DFT-HSE06 run on In4PAsSb2 (I-42m), Mg substituting for In, 1 in 16 (remark: doubtful: it includes the strain energy of another functional's geometry) finished: substitution energy = 0.20 eV
DFT-HSE06 run on LiBaPO4 (Cc), As substituting for P, 1 in 6 (remark: doubtful: two programs disagree under PBEsol) finished: substitution energy = 4.30 eV
MACE-MPA-0 (machine-learned potential) run on cubic Ba2InReO6 (#225), Pb dopant on an In site (Pb_In), substitution level 1/4 finished: substitution energy = 1.18 eV
DFT-r2SCAN run on cubic Hf4Co7Ge6 (#229), Nb dopant on a Hf site (Nb_Hf), substitution level 1/8 (remark: doubtful: the cells may be in different spin or electronic states, so their differences needn't come from the stated change) finished: substitution energy = 1.15 eV